- Zr₈Ge₇TcO₃₂ (No. 5): r²SCAN B0 224 GPa
- Mn3FeGe2 (Ibam): r²SCAN B0 93 GPa
- SmBi2O4Br (P4/mmm): r²SCAN+D4 B0 75 GPa
- Zr3Tc2In (P-3m1): r²SCAN+rVV10 B0 155 GPa
- Li₂CaHfF₈ (No. 82): r²SCAN B0 83 GPa
- BaYCuSe3 (Cmcm): r²SCAN+rVV10 B0 53 GPa
- Sn₂OF₂ (No. 12): r²SCAN+rVV10 B0 26 GPa
- CdNi2O4 (I41/amd): r²SCAN+U+rVV10 B0 159 GPa